According to DFT-LDA, ordered Zr₀.₂₅Ti₀.₇₅Si (space group Pm) (+3% (100) biaxial strain) has a density of electronic states g(E) within roughly 0.4 eV on either side of the Fermi level of 0.426 states/eV per atom.
According to GGA-PBE, NbSn₂ (space group Fddd) (under uniaxial strain of -0.5% in the [010] direction) has a density of electronic states g(E) within roughly 0.4 eV on either side of the Fermi level of 0.504 states/eV per atom.
At the r²SCAN+D3(BJ) level, WHfS4 (space group P-3m1) (on the lattice of WMoS4) shows a density of electronic states g(E) within roughly 0.4 eV on either side of the Fermi level of 0.112 states/eV per atom.
At the GGA-PBE level, Cu₂CoAl (space group P-3m1) (under uniaxial strain of +1.5% in the [0001] direction, other dimensions fixed) shows a density of electronic states g(E) within roughly 0.4 eV on either side of the Fermi level of 0.689 states/eV per atom, a maximum local spin moment of 1.730 μB, an elastic strain energy of 2.023 meV atom⁻¹ and an axial stress under uniaxial loading (tensile positive) of 3.585 GPa.
At the PBE+D3(BJ) level, Ti₃ReS₈ (space group P-6m2) (remark: doubtful) shows a density of electronic states g(E) within roughly 0.4 eV on either side of the Fermi level of 0.413 states/eV per atom and a spin polarization around the Fermi energy of 2.90 %.
According to GGA-PBEsol, Ti₃Al₃C₅ (space group P6₃/mmc) (+1% (0001) biaxial strain) has a density of electronic states g(E) within roughly 0.4 eV on either side of the Fermi level of 0.139 states/eV per atom, an elastic strain energy of 3.006 meV atom⁻¹ and an average in-plane stress (σ_xx + σ_yy)/2 (tensile > 0) of 4.996 GPa.
At the GGA-PBE level, PtPdSi (space group F-43m) shows a density of electronic states g(E) within roughly 0.4 eV on either side of the Fermi level of 0.415 states/eV per atom.
According to LAK, La₃TiBi₂O₉ (space group Cmmm) has a density of electronic states g(E) within roughly 0.4 eV on either side of the Fermi level of 0.473 states/eV per atom.
At the DFT-LDA level, Ti₅MoN₆ (space group C2/m) shows a density of electronic states g(E) within roughly 0.4 eV on either side of the Fermi level of 0.451 states/eV per atom.
At the optB88-vdW level, Mo₃ReS₈ (space group P-6m2) (+0.8% (0001) biaxial strain) shows a density of electronic states g(E) within roughly 0.4 eV on either side of the Fermi level of 0.266 states/eV per atom.
According to vdW-DF-C09, ordered IrNi₃Ge₀.₅Si₁.₅ (space group Pm) (remark: doubtful: the average over energy may be far from the value at the Fermi level itself, and can even change the other way) has a density of electronic states g(E) within roughly 0.4 eV on either side of the Fermi level of 0.437 states/eV per atom.
At the GGA-PBE level, YFe₄Al₈ (space group I4/mmm) shows a density of electronic states g(E) within roughly 0.4 eV on either side of the Fermi level of 0.535 states/eV per atom, a spin polarization around the Fermi energy of -35.43 % and a maximum local spin moment of 1.606 μB.